adlayer of atomic Ni on Ni/Si-terminated NiSi(010) (axes b < a < c), slab cell with a surface area of 1.16 nm²; RPBE//rev-vdW-DF2 (remark: not checked against measurements); adsorbate formation energy averaged over the layer, 0.9 nm⁻², taking Ni(s) as the zero of energy for Ni -0.46 eV
H loss from adsorbed Si₃H₈ to give SiH₃SiH₂SiH₂* and H* on the Co/Si termination of CoSi(100) after preadsorption of 4.3 PF₃/nm², slab cell with a surface area of 1.17 nm²; harmonic transition-state theory on RPBE//rev-vdW-DF2; base-10 logarithm of the forward reaction rate constant in s⁻¹ at 200 °C 10.8; base-10 logarithm of the forward reaction rate constant in s⁻¹ at 300 °C 11.2; base-10 logarithm of the forward reaction rate constant in s⁻¹ at 400 °C 11.5; log10 of the reactive sticking probability at 300 °C, assuming no blocking by the layer -7.6
amorphous TiSi2O6, one NO molecule, at one cell's lowest site, centred 2.79 Å from the nearest atom of the undisturbed glass, closest contact N to Ti 2.64 Å; r²SCAN+rVV10 (remark: not checked against measurements; a learned potential made the glass; the search can miss sites where the gas takes an electron or reacts); incorporation energy relative to the isolated gas species (negative if bound) -0.45 eV; change in zero-point energy on dissolution 0.04 eV
SiC (#186), 6H phase, stretched in the [2-1-10] direction, transverse and shear stresses relaxed; PBEsol; true tensile stress at 15% strain 45.7 GPa; true tensile stress at 17.5% strain 49.3 GPa; true tensile stress at 20% strain 51.8 GPa; true tensile stress at 22.5% strain 53.4 GPa; true tensile stress at 25% strain 54.3 GPa; true tensile stress at 27.5% strain 54.9 GPa